First-principles data

Compound  Symmetry  Method  Formation energy [eV/atom]  experiment
Ge2SiP4  Pbam  r2SCAN+rVV10  -0.06  -
GeMoO5  Pnma  r2SCAN+rVV10  -1.91  -
Zr2VSi  Pbcm  r2SCAN meta-GGA  -0.58  -
Zn2MnSnO6  P-31c  r2SCAN+U+rVV10  -1.83  -
Co3Si5  C2/m  r2SCAN meta-GGA  -0.40  -
Hf2Ti3Co8In3  Pm-3m  r2SCAN meta-GGA  -0.29  -
ScW2Ge  C2/m  r2SCAN meta-GGA  -0.38  -
SiO2  Pnma  r2SCAN meta-GGA  -2.81  SiO2 (alpha, P3121): formation enthalpy -910.94 kJ/mol (298 K)